Computed values

Within r²SCAN+rVV10, a C atom (in C6H10; bonded to 2 C, and to Si of the surface) of reacted 3-hexyne (turned into C7H13 (with CH3 from the slab, on Si)) on α-cristobalite SiO2 (101) with a trimethylsiloxy grafting density of 2.4 nm⁻² and a surface OH density of 2.4 nm⁻² (adsorption density 0.61 nm⁻²) (remark: one of several forms of this termination; other products may be lower) is found to have a min. C-C bond distance of 1.35 angstrom, a longest C-C bond distance of 1.52 angstrom, a C–Si(surf) bond length of 1.87 angstrom and a height z (z = 0 at the top heavy atom of the adsorbate-free surface) of 0.2 angstrom.